According to r2SCAN+rVV10, a freestanding (100)-oriented rutile GeO2 (P42/mnm) film 4 cation layers thick (clean surface) (remark: not checked against measurements) has a surface stress along the cell's 2.88 Å edge (positive if tensile) of 6.04 N/m, a surface stress perpendicular to the cell's 2.88 Å edge (positive if tensile) of -0.83 N/m and a magnitude of the shear surface stress along the cell's 2.88 Å edge of 0.00 N/m.